Simulation summary

Calculations on LiH2SeI in P2_1, monoclinic with r2SCAN+D4 yield a theoretical density of 3.00 g/cm^3 and an E_hull (compound itself excluded from the hull) of 7 meV atom⁻¹.